DFT results

trigonal PdCaSeO$_{6}$ (11$\bar{2}$0) (P312, No. 149), d$_{slab}$ = 10.0 Å by r²SCAN → electron affinity 5.9 eV